Within PBEsol on HSE06 bands + spin-orbit coupling, 2H-SnS2 in P-3m1 is found to have an in-plane (ab) hole mobility at room temperature of 5.672 cm²/(V s), a c-axis hole mobility at room temperature of 36.02 cm²/(V s), an average μh in the strain plane at room temperature of 5.672 cm²/(V s) and a hole mobility μh normal to the plane of strain at room temperature of 36.02 cm²/(V s).